{"compound": "SrLa₄Si₃O₁₃", "space_group": "No. 173", "method": "r2SCAN", "modulus of rigidity (G) [GPa]": 57, "Young's modulus (Y) [GPa]": 147}